DFT-r2SCAN gives Cd substituting for Fe in tetragonal Fe2B (space group I4/mcm) (1 in 16) a lattice constant a of 5.146 Å, a lattice constant c of 4.296 Å, a mean distance from the doped site to its 15 nearest neighbours of 2.604 Å and a change in volume per atom of 3.680 %. r2SCAN+D3(BJ) predicts that rhombohedral Ta2Cr2O11 (space group R-3m) has a lattice constant a of 5.524 Å, a lattice constant c of 24.16 Å, a density of 5.008 g/cm³, a mean distance to the nearest neighbour of 1.715 Å and a mean spacing of the layers of 8.054 Å. DFT-r2SCAN predicts that Nb substituting for Ti in TiWPt2Si4 (space group P4/mmm) (1 in 4) has a lattice constant a of 4.143 Å, a lattice constant c of 6.543 Å, a mean distance from the doped site to its 14 nearest neighbours of 2.859 Å and a change in volume per atom of 0.407 %. DFT-PBEsol gives tetragonal In2SnTe (space group I-42d) a lattice constant a of 6.648 Å and a lattice constant c of 13.06 Å.